Simulation summary

At the PBEsol level, interstitial Al in CuAl (space group C2/m) (cell with β = 125°) (remark: the same calculation in r2SCAN missed its lab check on diffusion in compounds; its lowest form is Al on Cu's site plus Cu interstitial; the path runs obliquely to this direction) shows a migration barrier along the a axis of 1.10 eV, a Q_a (E_f + E_m), stoichiometric crystal at 300 °C of 2.06 eV and a migration barrier along the a axis relative to the lowest metastable state on the path of 0.51 eV.

According to PBEsol on r²SCAN geometries, Al migration by the vacancy mechanism in TiN (space group Fm-3m) (on Ti's site, paired with a vacancy of Ti) (remark: not checked against measurements; activation energies built on it missed their lab check) has an E_m (3D) of 3.92 eV and an energy of the highest solute–vacancy exchange transition state above the lowest-energy solute–vacancy pair of 2.55 eV.

According to RPBE, Ge migration by the vacancy mechanism in W (space group Im-3m) (path: the lowest for long-range travel, on W's site, paired with a vacancy of W) has a migration energy barrier of 2.02 eV.

At the RPBE level, F migration by the interstitial mechanism in hcp Ru (space group P63/mmc) (path: the lowest for long-range travel along one line) shows a migration energy barrier of 0.46 eV.

According to PBEsol on r²SCAN geometries, Ni migration by the vacancy mechanism in RuAl (space group Pm-3m) (on Ru's site, paired with a vacancy of Ru) (remark: not checked against measurements; activation energies built on it missed their lab check) has an E_m (3D) of 2.46 eV and an energy of the highest solute–vacancy exchange transition state above the lowest-energy solute–vacancy pair of 2.18 eV.

According to r2SCAN, H migration by the interstitial mechanism in fluorite-type CoSi2 (space group Fm-3m) (path: the lowest for long-range travel) (remark: not checked against measurements) has a migration energy barrier of 0.20 eV, a volume of migration, defined as +∂E_m/∂p of 1.2 Å3, a rate of change of the diffusion barrier with equibiaxial tensile strain in the (001) plane, lowest value over orientations of -81 meV/%, a biaxial strain sensitivity of the activation energy for migration, (001) plane, tension positive, signed maximum over orientations of 128 meV/%, a minimum strain derivative of the migration barrier over orientations, uniaxial stress along [100] (tensile strain positive) of -91 meV/% and a highest change in migration barrier per unit tensile strain over all orientations, uniaxial stress along [100] of 40 meV/%.

At the r2SCAN level, Sb migration by the interstitial mechanism in 4H-SiC (space group P63mc) (path: the lowest for long-range travel within one plane, charge +3) (remark: not checked against measurements) shows a migration energy barrier of 3.93 eV.

According to r2SCAN, diffusion of the Cu_Ca-V_Ca complex in α-CaF₂ (path: the lowest for long-range travel, charge -2) (remark: not checked against measurements) has a migration energy barrier of 1.85 eV.

According to r2SCAN, interstitial sulfur (Sᵢ) diffusion in zinc-blende Si₀.₅Ge₀.₅ (an ordered alloy, path: the lowest for long-range travel, charge 0) (remark: not checked against measurements) has a migration energy barrier of 1.54 eV.

According to RPBE on r²SCAN geometries, vacancy-mediated migration of aluminum in Ti₂N (space group P4₂/mnm, tetragonal) (on the Ti sublattice, in a pair with one Ti vacancy) (remark: not checked against measurements; activation energies built on it missed their lab check) has an E_m (3D) of 2.23 eV and an energy of the highest solute–vacancy exchange transition state above the lowest-energy solute–vacancy pair of 0.81 eV.

At the PBEsol level, diffusion of the Sc_Al-V_Al complex in wurtzite AlN (space group P6₃mc, hexagonal) (path: the lowest for long-range travel within one plane, charge -3) (remark: not checked against measurements) shows a migration energy barrier of 2.30 eV.

At the RPBE level, the Lu vacancy on Al/Lu-terminated C15 Al2Lu(110) (bulk-truncated surface, most stable termination) (remark: the same calculation in r2SCAN missed its lab check on pure metals' adatoms; this ideal face wouldn't be stable in equilibrium) shows a migration barrier along [1̄10] of 0.87 eV and a total activation energy of diffusion (E_form + E_mig) in the [1̄10] direction, stoichiometric crystal at 300 °C of 1.29 eV.

At the r2SCAN level, interstitial iridium (Irᵢ) in IrSi (space group Pnma, orthorhombic) (remark: this method missed its lab check on diffusion in compounds; the perfect crystal would probably distort at 0 K; the crystal distorts easily, so it may depend on the cell) shows an E_m along b of 1.80 eV.

At the PBEsol on r²SCAN geometries level, vacancy-mediated migration of manganese in AlNi (space group Pm3̄m, cubic) (on the Al sublattice, in a pair with one Al vacancy) (remark: not checked against measurements; activation energies built on it missed their lab check) shows an E_m (3D) of 2.28 eV and an energy of the highest solute–vacancy exchange transition state above the lowest-energy solute–vacancy pair of 2.28 eV.

According to RPBE, Sc on Al's site paired with one Al vacancy in ScAl (space group Pm-3m) (remark: the same calculation in r2SCAN missed its lab check on diffusion in compounds) has a migration energy barrier of 1.52 eV, a diffusion activation energy Q, E_f + E_m, stoichiometric composition at 300 °C of 3.03 eV and an activation energy for migration, measured from the lowest-lying metastable configuration on the path of 1.46 eV.

At the HSE06 level, Zn migration by the interstitial mechanism in HfZrO4 (space group Pc) (an ordered alloy, path: the lowest for long-range travel along one line, charge +2) (remark: not checked against measurements) shows a migration energy barrier of 1.71 eV.

At the RPBE level, diffusion of the Sc vacancy along the metastable form of the coincidence interface of Al3Sc(111) with N-terminated wurtzite AlN(000-1) (4:13 supercell match, relative rotation 13.9°, with the strain (3.2% and 3.2%) applied to AlN) (remark: the same calculation in r2SCAN missed its lab check; an idealized interface; the clean interface may be only metastable) shows a migration barrier along [101̄] of 1.93 eV, a migration barrier along [1̄21̄] of 2.27 eV, a minimum migration barrier over directions, relative to the bulk value of -1.30 eV and a migration barrier in the easiest direction minus the bulk's, plus the segregation energy of -2.36 eV.

At the r2SCAN level, Cu migration by the interstitial mechanism in HfC (space group Fm-3m) (remark: not checked against measurements) shows an E_m (3D) of 1.49 eV and a dissolution energy of Cu at the rate-limiting saddle point (reference: bulk copper) of 6.94 eV.

At the PBEsol on r²SCAN geometries level, vacancy-mediated migration of tungsten in Ir (space group Fm3̄m, cubic) (on the Ir sublattice, in a pair with one Ir vacancy) (remark: not checked against measurements) shows an E_m (3D) of 3.13 eV, an energy of the highest solute–vacancy exchange transition state above the lowest-energy solute–vacancy pair of 3.13 eV and a binding energy of the solute–vacancy pair (positive values mean binding) of -0.14 eV.

According to RPBE on r²SCAN geometries, vacancy-mediated migration of nickel in Al₂Cu (space group I4/mcm, tetragonal) (on the Al sublattice, in a pair with one Al vacancy) (remark: not checked against measurements; activation energies built on it missed their lab check) has an E_m in the (001) plane of 0.85 eV, an E_m (3D), upper bound of 0.88 eV and an energy of the highest solute–vacancy exchange transition state above the lowest-energy solute–vacancy pair of 0.85 eV.

At the PBEsol level, a vacancy on the tantalum sublattice (V_Ta) in TaAl₃ (space group I4/mmm, tetragonal) (D0_22 structure) (remark: the same calculation in r2SCAN missed its lab check on diffusion in compounds; a lower path may exist) shows a migration barrier in the basal plane of 4.17 eV and an E_a for diffusion in the a–b plane, formation energy included, stoichiometric material at 300 °C of 5.46 eV.

At the r2SCAN level, diffusion of the interstitial H along the Σ5 (310)[001] symmetric tilt grain boundary in diamond-cubic Si (charge 0) (remark: not checked against measurements) shows a migration barrier along [001] of 0.63 eV, a migration barrier along [13̄0] of 0.56 eV, a minimum migration barrier over directions, relative to the bulk value of 0.17 eV and a migration barrier in the easiest direction minus the bulk's, plus the segregation energy of -0.32 eV.

According to PBEsol, the Si adatom on Mo/Si-terminated A15 Mo3Si(211) (bulk-truncated surface, most stable termination) (remark: the same calculation in r2SCAN missed its lab check on pure metals' adatoms; this ideal face wouldn't be stable in equilibrium) has a migration energy perpendicular to [011̄] of 1.02 eV.

According to PBEsol, the Al adatom on Al-terminated D513 Cu2Al3(0001) (ideal cut) (remark: the same calculation in r2SCAN missed its lab check on pure metals' adatoms; another, rearranged cut of this plane is lower; this ideal face wouldn't be stable in equilibrium) has a migration energy barrier of 0.88 eV.

At the PBEsol level, Al migration by the interstitial mechanism in anatase TiO2 (space group I41/amd) (path: the lowest for long-range travel, charge +3) (remark: not checked against measurements) shows a migration energy barrier of 0.97 eV, a volume of migration, defined as +∂E_m/∂p of -0.6 Å3, a rate of change of the diffusion barrier with equibiaxial tensile strain in the (001) plane of -23 meV/%, a minimum strain derivative of the migration barrier over orientations, uniaxial stress along [100] (tensile strain positive) of -62 meV/% and a highest change in migration barrier per unit tensile strain over all orientations, uniaxial stress along [100] of 43 meV/%.

At the r2SCAN level, vacancy-mediated migration of tungsten in MoN (space group Pnma, orthorhombic) (on the Mo site, paired with a V_Mo, axes b < c < a) (remark: not checked against measurements; the perfect host can distort, which makes this less sure; activation energies built on it missed their lab check) shows a migration energy along [100] of 2.68 eV, an E_m (3D), upper bound of 3.01 eV and an energy of the highest solute–vacancy exchange transition state above the lowest-energy solute–vacancy pair of 2.57 eV.

At the HSE06 level, interstitial chromium (Crᵢ) diffusion in low quartz (SiO₂) (path: the lowest for long-range travel along one line, charge +2) (remark: not checked against measurements) shows a migration energy barrier of 0.37 eV and a volume of migration, defined as +∂E_m/∂p of 5.3 Å3.

According to r2SCAN, interstitial silicon (Siᵢ) diffusion in AlV₂C (space group P6₃/mmc, hexagonal) (remark: not checked against measurements) has an E_m in the (001) plane of 0.38 eV, an E_m (3D), upper bound of 5.32 eV and a dissolution energy of Si at the rate-limiting saddle point (reference: bulk silicon) of 3.48 eV.

At the r2SCAN level, diffusion of the O self-interstitial along the (110) twin boundary in monoclinic ZrO2 (with charge -2) (remark: not checked against measurements; no finite-size charge correction; the two grains differ in potential) shows a migration barrier along [001] of 0.44 eV, an in-plane hopping barrier perpendicular to [001] of 0.95 eV and a minimum migration barrier over directions, relative to the bulk value of 0.24 eV.

According to RPBE, diffusion of the Si self-interstitial in bulk fluorite NiSi2 (remark: not checked against measurements; the defect's lowest form includes an antisite, and might come apart) has an activation energy for migration of 0.88 eV.

According to r2SCAN, W migration by the vacancy mechanism in Rh (space group Fm-3m) (path: the lowest for long-range travel, on Rh's site, paired with a vacancy of Rh) has a migration energy barrier of 2.27 eV.

According to PBEsol, a vacancy on the aluminum sublattice (V_Al) in ScAl₂ (space group Fd3̄m, cubic) (remark: the same calculation in r2SCAN missed its lab check on diffusion in compounds) has a migration energy barrier of 0.47 eV and a diffusion activation energy Q, E_f + E_m, stoichiometric composition at 300 °C of 1.98 eV.